Computed values

At the transition-state theory on r2SCAN+rVV10 (no better than guessing on published processes) level, the initial uptake of MoCl5 after the inhibitor 3-hexyne (100 Pa; a full layer wherever it stays) on pristine Mo(110) compared to a-Ta2O5 with a surface OH density of 4.7 per nm² (partial pressure of the precursor: 10 Pa) (remark: this method missed its lab check on sticking probabilities; first steps on ideal surfaces, not a film's selectivity; one patch of a glass that a learned potential made; the limits are for a further step that takes 1 s or no time; the slab has a lower form; this approach missed its lab check on selectivity; uptake on Mo(110) is rough; uptake on Ta2O5 may be too high) shows a lower limit of log10 of the uptake rate on Mo(110) over that on Ta2O5 (400 °C) of -2.4, a lower limit of log10 of the uptake rate on Mo(110) over that on Ta2O5 (550 °C) of -5.2, a upper limit of log10 of the uptake rate on Mo(110) over that on Ta2O5 (400 °C) of 0.0 and a upper limit of log10 of the uptake rate on Mo(110) over that on Ta2O5 (550 °C) of 0.0.